COOH* → CO2* + H* on Rh(111); rev-vdW-DF2 (remark: not checked against measurements); ΔE of reaction with adsorbates at infinite separation 0.13 eV
surface reaction Ti(C2H4)(CH3)Cl2_ads → Ti(CH3)Cl2_ads + C2H4_ads on Al3Ti(110), Al termination; r2SCAN+rVV10//rev-vdW-DF2 (remark: this method puts whole depositions too far uphill; may include the slab's own magnetism); ΔE of reaction with adsorbates at infinite separation 0.43 eV
B/P co-doped amorphous silica (3 B and 2 P per 14 Si, Si28B6P4O75 supercell), reaction Si-O + HF → Si-F + H-O of one molecule with one Si-O bond, site selected as typical, Si–O distance 1.61 Å, first shell of 4 O for the attacked Si and 2 Si for the leaving O, Si–O–Si = 137°; r2SCAN on r2SCAN+rVV10 geometries (remark: the same calculation in r2SCAN+rVV10 missed its lab check on reaction energies; the glass is a bond-switching model); ΔrE relative to the infinitely separated molecule and glass, negative if exoergic -0.03 eV
amorphous SiO2 with 4.1×10¹⁴ OH/cm², reaction O-H* + HfCp2Cl2 → O-Hf(C5H5)2Cl* + HCl (HfCp2Cl2 = dichlorobis(cyclopentadienyl)hafnium) at a full inhibitor layer of bis(dimethylamino)dimethylsilane (bound by SiMe2(NMe2)2 + H* → SiC4H12N* + C2H7N; 2.1 per nm²), 1.45 nm² supercell; r2SCAN+rVV10 (remark: not checked against measurements; one patch of a glass that a learned potential made; the slab has a lower form); final-state energy with products adsorbed, relative to reactants at infinite separation 0.83 eV; overall energy change of reaction from isolated reactants to isolated products 1.08 eV